Calculated properties

| Compound | Space group | Theory | Shortest Pt–O distance [Å] | Shortest Cd–O distance [Å] |
|---|---|---|---|---|
| Pt3Cd2O8 | No. 166 | DFT-r2SCAN | 2.02 | 2.25 |